Computed values

orthorhombic TiSi2 [Cmcm, No. 63], (1 0 0)-oriented surface, C49 structure, axes a < c < b, 15.9 Å slab, relaxed in the 1×1 cell, a cut that shares one atomic plane's atoms between the two sides, with 1 Ti and 1 Si per cell outermost on one side and 1 Ti and 3 Si per cell on the other, on the side cut with 1 Ti and 1 Si per cell outermost, for the Ti atom 0.15 Å below the outermost atom | r2SCAN meta-GGA (remark: r2SCAN probably overstates the clean faces' magnetism) | outward displacement from the bulk site: -0.22 Å | lateral displacement from the bulk site: 0.05 Å | Bader charge: 1.19 e | shortest Ti-Si distance: 2.484 Å | atomic magnetic moment: 0.08 μB
orthorhombic ZrSi2 [Cmcm, No. 63], (1 0 1)-oriented surface, C49 structure, axes c < a < b, 13.0 Å slab, relaxed in the 1×1 cell, a cut that shares one atomic plane's atoms between the two sides, with Si outermost on one side and Zr and Si on the other, on the side cut with Zr and Si outermost, for the Si atom 0.05 Å below the outermost atom | r2SCAN meta-GGA (remark: may depend on the slab's thickness) | outward displacement from the bulk site: 0.13 Å | lateral displacement from the bulk site: 0.11 Å | Bader charge: -0.88 e | shortest Si-Si distance: 2.328 Å
SrO [Fm-3m], (110) surface, 16.4 Å slab, relaxed in the 1×1 cell, cut between atomic planes 1.82 Å apart, with Sr and O outermost on both sides, for the outermost Sr atom | r2SCAN meta-GGA | outward displacement from the bulk site: -0.11 Å | lateral displacement from the bulk site: 0.00 Å | Bader charge: 1.52 e | shortest Sr-O distance: 2.429 Å
cubic Co [Fm-3m, No. 225], {100}-microfaceted close-packed step (A step) on the (111) surface, unreconstructed, one layer high, from the vicinal (223) surface with terraces 9.9 Å wide, for the Co atom with 10 neighbours within 2.94 Å | DFT (PBEsol) | outward displacement from the bulk site (normal to the vicinal surface): 0.05 Å | mean change in its bond lengths from the bulk: 0.0 % | centre of its occupied d states (relative to the Fermi level): -2.15 eV | atomic magnetic moment: 1.70 μB
hexagonal MoC [P-6m2, No. 187], (0001)-oriented surface, WC-type structure, 16.9 Å slab, relaxed in the 1×1 cell, cut between atomic planes 1.41 Å apart, with Mo outermost on one side and C on the other, on the side cut with Mo outermost, for the outermost Mo atom | r2SCAN meta-GGA | outward displacement from the bulk site: -0.03 Å | lateral displacement from the bulk site: 0.00 Å | Bader charge: 0.64 e | shortest Mo-C distance: 2.143 Å
hexagonal SiC [P63mc, No. 186], (10-14)-oriented surface, 4H polytype, 16.5 Å slab, relaxed in the 1×1 cell, cut between atomic planes 0.16 Å apart, with Si outermost on one side and C on the other, on the side cut with Si outermost, for the C atom 0.95 Å below the outermost atom | r2SCAN meta-GGA (remark: may depend on the slab's thickness) | outward displacement from the bulk site: 0.08 Å | lateral displacement from the bulk site: 0.20 Å | Bader charge: -2.67 e | shortest C-Si distance: 1.889 Å | atomic magnetic moment: 0.05 μB
tetragonal TiO2 [P42/mnm, No. 136], (0 0 1)-oriented surface, rutile-type structure, 17.7 Å slab, relaxed in the 1×1 cell, cut between atomic planes 1.48 Å apart, with Ti and O outermost on both sides, for the outermost O atom | r2SCAN meta-GGA (remark: may depend on the slab's thickness) | outward displacement from the bulk site: 0.08 Å | lateral displacement from the bulk site: 0.12 Å | Bader charge: -1.14 e | shortest O-Ti distance: 1.848 Å
cubic TiN [Fm-3m, No. 225], [11-2]-oriented open step on the nitrogen-terminated (111) face, unreconstructed, one layer high, from the vicinal (243) surface with terraces 8.9 Å wide, second lowest-energy edge termination in PBEsol at midway chemical potentials, whose least coordinated atom is N with 2 neighbours, stoichiometric, for the N atom with 4 neighbours within 2.53 Å | DFT (PBEsol) | outward displacement from the bulk site (normal to the vicinal surface): -0.19 Å | mean change in its bond lengths from the bulk: -4.9 %